Calculations on an N atom (in C4H12NOSi; bonded to 2 C and Si; accepting an H bond from O) of the adsorbed product of the step O-SiH2(NEt2)* + N2O → O-SiH(NEt2)(OH)* + N2 (earlier: SiH2(NEt2)2 binds at O-H and loses NEt2 as HNEt2) on (101)-oriented α-cristobalite SiO2 with a single-silanol surface concentration of 4.9 × 10¹⁴ cm⁻² (adsorbed at a surface density of 0.61 × 10¹⁴ per cm²) with r2SCAN ΔSCF on r2SCAN+rVV10 geometries (remark: its lab check passed, but had no case like this; the product may have lower forms) yield a N 1s BE (vs. E_vac of the adsorbate-free surface, one-point calibration to experiment) of 403.99 eV.
Calculations on the reaction 2 Ni(CH2CHCH2)Cp(g) + 1/2 Si2Cl6(g) + 11/10 H2(g) → Ni2Si(s) + 16/5 CpH(g) + 3 HCl(g) with optB88-vdW//rev-vdW-DF2 (remark: this method missed its lab check, putting depositions too far uphill) yield a ΔE_rxn (electronic) of 0.38 eV, a Gibbs free energy change at 200 °C for gaseous reactants and products each at 1 bar of -1.52 eV, a Gibbs free energy change at 300 °C for gaseous reactants and products each at 1 bar of -1.89 eV and a Gibbs free energy change at 400 °C for gaseous reactants and products each at 1 bar of -2.25 eV.